Calculated properties

| Compound | System | Functional | Remark | Result |
|---|---|---|---|---|
| free-standing wz-AlN(0001) (bulk space group P6_3mc, thickness of 7 cation layers) | 2×2 cell, with 3 × (OH⁻ added on the positive face and H⁺ added on the negative face), doped with 1 Sc for Al per 33 Å² cell, dopants in the outermost cation layer at the polarization's negative face | r2SCAN+rVV10 | not checked against measurements | mean change on doping in the bond vectors of cation layer 7, counted from the polarization's positive face 0.15 Å |
| freestanding MgO thin film with (100) surfaces and 7 cation layers derived from the Fm-3m rocksalt structure | 3×3 cell, bare, doped with 1 Sr for Mg per 79 Å² cell, dopants in the second cation layer | r2SCAN+rVV10 | not checked against measurements | average change in bond vectors upon doping, cation layer 7 counted from the surface near the dopants 0.00 Å |